Computed values

orthorhombic BaSO4 in No. 62 was studied in HSE06, where its calculated band gap equals 8.06 eV.
Within LDA, monoclinic GaAl3As2Sb2 in No. 8 is found to have a volume of 25.2 A^3/atom.